[r²SCAN] V_O near the interface of orthorhombic HfO2 with its (100) face on amorphous SiO2, layer: amorphous SiO2, distance from interface 1: 1.9 Å, bonded atoms: 2 Si (remark: one site in one model; one charge is only metastable; the same calculation in HSE06 missed its lab check): trap level Et(+1/0) referenced to EV of orthorhombic HfO2 = -0.18 eV